formula	system	functional	remark	result
amorphous In-Zn oxide (In:Zn = 2:1)	O atom (bonded to 4 In; 3.51 Å from the defect) at an O vacancy holding two H (charge +2; as one H on metal and a hydroxyl; the missing O was bonded to 4 In; nearest metals In at 1.9 Å, In at 2.4 Å, In at 2.5 Å, In at 2.9 Å and Zn at 3.5 Å)	LAK on r²SCAN geometries	such values missed their lab check; a learned potential made the glass; the sign means little, as η is near 1	NQCC C_Q for ¹⁷O -2.51 MHz
the reaction CH4* → CH3* + H* on Al-terminated γ-TiAl(110) precovered with 10.2 CH3 per nm²	1.37 nm² cell	harmonic transition-state theory on rev-vdW-DF2	this method missed its lab check on clean surfaces' barriers; the surface itself rearranges; the layer rearranges into a lower form than its reference; the layer has a lower arrangement that the search missed; counts from the reactant's rearranged layer; may include a further rebuilding of the surface	200 °C forward rate constant, log10(k/s⁻¹) -13.2; 300 °C forward rate constant, log10(k/s⁻¹) -9.3; 400 °C forward rate constant, log10(k/s⁻¹) -6.6